As2Cs2V in Ibam
functional: HSE06
calculated smallest direct gap: 0.76 eV